DFT results

In-Ga-O in the amorphous phase (In:Ga at. ratio 2:1), In atom (bonded to 5 O; 2.75 Å from the defect) at interstitial H (charge -1; as a hydroxyl; nearest metals Ga at 2.6 Å, In at 2.7 Å, In at 2.7 Å, In at 2.8 Å and Ga at 3.0 Å) | HSE06 on r2SCAN geometries (remark: such values missed their lab check, which had only other elements; a learned potential made the glass; it may ionize in a larger cell; metals trap two of the electrons, and in HSE06 such forms are almost never as stable as charge +1; the sign means little, as η is near 1) | indium-115 quadrupolar coupling C_Q: 112 MHz
In-Zn-O in the amorphous phase (In:Zn at. ratio 5:1), In atom (bonded to 6 O at 2.17 to 2.49 Å), quenched structure 3, no defects | HSE06 on r2SCAN geometries (remark: such values missed their lab check, which had only other elements; a learned potential made the glass) | indium-115 quadrupolar coupling C_Q: 216 MHz